Computed values

Crystal & Space group & System & Method & Remark & Result \\
\hline
nickel diantimonide & No. 205 & - & LDA & - & N(E) within ~0.4 eV of EF 0.392 states/eV per atom \\
Sc13WSi14 & No. 5 & - & HSE06 & - & N(E) within ~0.4 eV of EF 0.390 states/eV per atom \\
NiAs-type SnCu & - & - & PBEsol & - & N(E) within ~0.4 eV of EF 0.298 states/eV per atom \\
YbNi2Si2 & I4/mmm & - & PBEsol & doubtful: the average over energy may be far from the value at the Fermi level itself, and can even change the other way & N(E) within ~0.4 eV of EF 2.488 states/eV per atom \\
Co2FeSi & Fm-3m & Mg substituting for Fe, 1 in 8 & PBEsol & - & N(E) within ~0.4 eV of EF 0.990 states/eV per atom; spin polarization P close to the Fermi level -61.68 %; cell spin magnetic moment 38.54 μB; maximum spin magnetic moment on a single atom 2.730 μB \\
Zr5Ge2Sb & No. 69 & neutral Zr_Ge center, 32-atom supercell & r2SCAN & - & N(E) within ~0.4 eV of EF 0.752 states/eV per atom \\
TiIrSi & No. 187 & - & vdW-DF-cx & - & N(E) within ~0.4 eV of EF 0.670 states/eV per atom \\
NbVF6 & No. 225 & - & LDA & not the ground state & N(E) within ~0.4 eV of EF 0.635 states/eV per atom; spin polarization P close to the Fermi level -47.75 %; maximum spin magnetic moment on a single atom 2.373 μB \\
ScWF6 & No. 225 & neutral Li_i center, 32-atom supercell & PBEsol & - & N(E) within ~0.4 eV of EF 0.876 states/eV per atom \\
Hf2Ta3VC6 & No. 12 & neutral v_C center (next to 3 Hf and 3 Ta), 36-atom supercell & r²SCAN+rVV10+SOC & - & N(E) within ~0.4 eV of EF 0.306 states/eV per atom \\
LaPt3B & No. 99 & Au_Pt center (9-fold site), x_Au = 8.33% & r²SCAN+SOC & - & N(E) within ~0.4 eV of EF 0.312 states/eV per atom \\
Sr2RuGa3 & No. 194 & - & r2SCAN & - & N(E) within ~0.4 eV of EF 0.551 states/eV per atom \\
Mg7Sc & I4/mmm & neutral Mg-on-Sc antisite, 72-atom cell & AM05 & - & N(E) within ~0.4 eV of EF 0.552 states/eV per atom \\
La3Al4Si6 & No. 164 & - & r²SCAN-L & - & N(E) within ~0.4 eV of EF 0.351 states/eV per atom \\
ScAuAl & No. 190 & Pd_Au center (next to 6 Al and 3 Sc), site fraction 1/12 & LDA & doubtful: the cells may differ in a second way, such as a distortion that only some of them made, so their differences needn't come from the stated change & N(E) within ~0.4 eV of EF 0.392 states/eV per atom \\
Ti8Al3 & No. 12 & - & BEEF-vdW & - & N(E) within ~0.4 eV of EF 1.113 states/eV per atom \\